Calculated properties

Within r2SCAN+rVV10, LiCrP2S6 [C2/c] is found to have an EFG tensor eigenvalue V$_{zz}$ for Li of -0.027 ×10²¹ V/m², an asymmetry parameter of the electric field gradient at Li of 0.20, an absolute value of the nuclear quadrupole coupling constant of lithium of 0.026 MHz, a highest NQR transition frequency for Li of 0.013 MHz, an EFG tensor eigenvalue V$_{zz}$ for Cr of 0.24 ×10²¹ V/m² and an asymmetry parameter of the electric field gradient at Cr of 0.65.

NaV(SO4)2 [R-3] was studied in r2SCAN+U shifted to the HSE06 gap, where its E$_{onset}$ (direct absorption, α = 1/μm) equals 3.55 eV, its computed excess of the optical onset over the energy gap equals 0.14 eV, its E$_{onset}$ (direct absorption, α = 10/μm) equals 5.00 eV, its direct contribution to the absorption coefficient at 589 nm equals 0.00 per μm and its theoretical maximum power conversion efficiency of a 0.5 μm thick solar cell from direct absorption equals 0.7 %.

C$_{19}$H$_{14}$IN [P$\bar{1}$, no. 2] was studied in r2SCAN+rVV10, where its electron effective mass equals 10.00 m_e.

Within DFT (r2SCAN), Li2Nb2OsIrGa2 [P-4m2] is found to have a computed band gap in the presence of spin-orbit coupling of 0.00 eV.

TaTe$_{5}$ [Cmcm, no. 63] was studied in r2SCAN+rVV10, where its average interband contribution to Im(ε) in the 800–2500 nm range equals 24.

LaAu$_{2}$Ge [P6$_{3}$/mmc, no. 194] was studied in DFT (r2SCAN), where its reflectivity at 450 nm equals 47 %, its reflectivity at 550 nm equals 47 %, its reflectivity at 633 nm equals 49 % and its reflectivity at 650 nm equals 50 %.

Within r2SCAN+rVV10, FrTiPo2 [C2/c] is found to have a net spin moment of 0.0 μB/atom.

Within DFT (r2SCAN), Ca$_{2}$Ni$_{3}$Cu [R$\bar{3}$m, no. 166] is found to have a worst-axis ρ$_{0λ}$ of 13.8 ×10⁻¹⁶ Ω m².